Simulation summary

Calculations on a (11$\bar{2}$0)-oriented Ba$_2$Pt$_6$GeAs surface (R$\bar{3}$m, rhombohedral) (d$_{slab}$ = 10.0 Å) with HISS yield a DOS near E$_F$ (about ±0.2 eV) of 0.237 states/eV per atom.

With HISS+SOC, we obtain for a (1 1 0)-oriented intermetallic HgSnBi$_2$ surface (Fm$\bar{3}$m, cubic) (d$_{slab}$ = 8.1 Å) (remark: doubtful: it includes the strain energy of another functional's geometry) a surface energy σ of 0.22 J/m^2.

Calculations on a two-dimensional (2D) nanosheet of CaTlI$_3$ (calcium thallium iodide) (P2$_1$/m, monoclinic) (3L) with rVV10 yield a reciprocal of the direction-averaged inverse hole effective mass of 1.377 m_e.

Calculations on Nb$_3$VN$_4$ (niobium vanadium nitride) (P3m1, trigonal) with r2SCAN yield a ΔH$_f$ of -0.92 eV/atom.

Calculations on Al8As7Sb (Cm) with RS-DDH yield a calculated largest E$_g$ near the Fermi energy of 1.673 eV and a calculated HOMO-LUMO energy gap ΔE$_{HL}$ of 1.673 eV.

Calculations on Ni substituting for Si in HfWSi (Pnma) (1 in 8) with r2SCAN yield an energy of substitution of 1.34 eV.

Calculations on a (1 1 0)-oriented intermetallic Nb$_3$Au surface (P4/mmm, tetragonal) (d$_{slab}$ = 11.9 Å) with HSE06 (remark: doubtful: it includes the strain energy of another functional's geometry) yield a surface energy σ of 2.05 J/m^2.

With r2SCAN, we obtain for Cu substituting for Mn in Heusler Co2MnGa (Fm-3m) (1 in 8) a DOS near E$_F$ (about ±0.4 eV) of 0.685 states/eV per atom, a spin polarisation in the vicinity of the Fermi level of -14.54 %, a total magnetic moment per cell of 37.51 μB and a maximum spin magnetic moment on a single atom of 3.194 μB.